Calculated properties

When wurtzite AlN:C,O (4.17% C and 4.17% O on an anion-site basis) (stress-free, Al48C2N44O2 cell) is calculated with DFT-PBEsol (remark: not checked against measurements), the lattice constant a is 3.120 Å and the lattice constant c is 4.988 Å.

We ran r2SCAN+rVV10 on HfO2 in the tetragonal P42/nmc structure with La replacing 12.5% of the cations, charge-balanced by vacancies on 3.12% of the O sites (stress-free, one quasi-random Hf28La4O62 cell) (remark: the tetragonal cell is distorted, and is tetragonal only on average; nearer to cubic than to tetragonal) and found that its volume per cation site is 34.22 Å³.